Within MACE-MPA-0 (machine-learned potential), rock-salt InN is found to have a heat of formation of 0.25 eV/atom. As measured, InN (wurtzite, P63mc) has a formation enthalpy of -4.6 kcal/mol (298 K).
tetragonal Cs2Sc2Bi2S in #139 was studied in HSE06 (remark: doubtful: it includes the strain energy of another functional's geometry), where its heat of formation equals -1.11 eV/atom.
Within PET-OMat-S (machine-learned potential), Mg3HgTeSe3 in Imm2 is found to have a heat of formation of -0.90 eV/atom.
trigonal PtNi3Cu2 in #164 was studied in PET-OMat-S (machine-learned potential), where its heat of formation equals -0.04 eV/atom.